DFT results

Q: What does r²SCAN+rVV10 give for a shorted capacitor of polar (Pca21) Hf0.5Zr0.5O2 (111) between Pt(111) electrodes (6 cation planes thick, ordered alloy, fcc Pt strained to fit the film, abrupt single-domain model, polarization counted from cubic fluorite, with 1/2 O removed and 1/2 N added for each outermost cation at its top interface, polarized away from the top interface, at the interface that the polarization points away from) (remark: not checked against measurements)?
A: The areal density of contacts from the film's Zr to the electrode's Pt is 13.3 per nm², the shortest length of contacts from the film's Zr to the electrode's Pt is 2.98 Å and the mean length of contacts from the film's Zr to the electrode's Pt is 3.35 Å.